Calculated properties

CaScPt2Ga2 in P-3m1, no. 164, (11-20) face, 6.6 Å slab
functional: HSE06
calculated band gap: 0.00 eV

BeZnSn2As4 in I-4, no. 82
functional: r2SCAN+SOC
calculated band gap: 0.70 eV

SrHgO2 in R-3m, no. 166
functional: PBEsol
calculated band gap: 2.28 eV

AuCu3Sn2Bi2 in P3m1, no. 156, (11-20) face, 4.3 Å slab
functional: r²SCAN
calculated band gap: 0.00 eV